Computed values

rev-vdW-DF2//r2SCAN+rVV10 gives the etch reaction CoCl2(s) + 2 Hdmae(g) → Co(dmae)2(g) + 2 HCl(g) (dmae = 2-dimethylaminoethoxide) of CoCl₂ (bulk) (R-3m) (remark: only r2SCAN+rVV10 has a lab check's verdict) an overall ΔE per removed atom of 1.24 eV.
ωB97M-V//r2SCAN+rVV10 predicts that the reaction Sn* + 4 F* + 3 HNMe2(g) → Sn vacancy + SnF(NMe2)3(g) + 3 HF(g) at a top Sn atom (originally bonded to 6 F) on (001)-oriented SnF₄ surface (surface area of 1.65 nm² per cell) (remark: r2SCAN+rVV10 missed its lab check on which materials etch) has an overall ΔE per removed atom of 5.69 eV.
RPBE//r2SCAN+rVV10 gives the reaction Ca* + 2 HCl(g) + pyridine(g) → Ca vacancy holding 2 H + CaCl2(py)(g) (py = pyridine) at a top Ca atom (originally bonded to 5 O) on (100)-oriented CaO with a clean surface (surface area of 1.37 nm² per cell) (remark: not checked against measurements) an overall ΔE per removed atom of -1.30 eV.
r2SCAN+rVV10 gives the reaction Li* + F* + NH3(g) → Li vacancy + Li(NH2)(g) + HF(g) at a top Li atom (originally bonded to 5 F) on (100)-oriented LiF surface (surface area of 1.18 nm² per cell) (remark: this method missed its lab check on which materials etch) an overall ΔE per removed atom of 5.83 eV.
r2SCAN+rVV10 predicts that the etch reaction ZnF2(s) + 2 CH3COOH(g) → Zn(CH3COO)2(g) + 2 HF(g) of ZnF₂ (bulk) (P42/mnm) has an overall ΔE per removed atom of 2.29 eV.
ωB97M-V//r2SCAN+rVV10 predicts that the etch reaction MnCl2(s) + 2 NH3(g) → Mn(NH2)2(g) + 2 HCl(g) of bulk MnCl2 (R-3m) (remark: only r2SCAN+rVV10 has a lab check's verdict) has an overall ΔE per removed atom of 5.24 eV.
HSE06-D3(BJ)//r2SCAN+rVV10 predicts that the reaction In* + 3 F* + Hdmae(g) → In vacancy + InF2(dmae)(g) + HF(g) (dmae = 2-dimethylaminoethoxide) at a top In atom (originally bonded to 3 O and 3 F) on In₂O₃(111) (bixbyite, Ia-3, fluorinated surface, 3.4 F/nm²) (surface area of 1.78 nm² per cell) (remark: r2SCAN+rVV10 missed its lab check on which materials etch) has an overall ΔE per removed atom of 5.31 eV.
RPBE//r2SCAN+rVV10 predicts that the etch reaction GaF3(s) + 3 CH3SH(g) → Ga(SCH3)3(g) + 3 HF(g) of GaF₃ (bulk) (R-3c) (remark: only r2SCAN+rVV10 has a lab check's verdict) has an overall ΔE per removed atom of 0.84 eV.
ωB97M-V//r2SCAN+rVV10 predicts that the etch reaction 1/2 Ga2O3(s) + 3 HCl(g) + THF(g) → GaCl3(THF)(g) + 1.5 H2O(g) of bulk Ga2O3 (C2/m) (remark: only r2SCAN+rVV10 has a lab check's verdict) has an overall ΔE per removed atom of -1.23 eV.
HSE06-D3(BJ)//r2SCAN+rVV10 gives the reaction Cu* + 2 Cl* + HNMe2(g) → Cu vacancy + CuCl(NMe2)(g) + HCl(g) at a top Cu atom (originally bonded to 4 Cl) on CuCl2(001) (1.67 nm² cell) (remark: r2SCAN+rVV10 missed its lab check on which materials etch; a lower magnetic state may exist; its electronic state is in doubt) an overall ΔE per removed atom of 3.81 eV.
ωB97M-V//r2SCAN+rVV10 gives the etch reaction CdF2(s) + 2 HNMe2(g) → Cd(NMe2)2(g) + 2 HF(g) of CdF₂ (bulk) (Fm-3m) (remark: only r2SCAN+rVV10 has a lab check's verdict) an overall ΔE per removed atom of 4.57 eV.
rev-vdW-DF2//r2SCAN+rVV10 gives the reaction Y* + 3 F* + 3 HI(g) → Y vacancy + YI3(g) + 3 HF(g) at a top Y atom (originally bonded to 3 O and 3 F) on Y₂O₃(111) (bixbyite, Ia-3, fluorinated surface, 3.1 F/nm²) (surface area of 1.94 nm² per cell) (remark: r2SCAN+rVV10 missed its lab check on which materials etch) an overall ΔE per removed atom of 8.40 eV.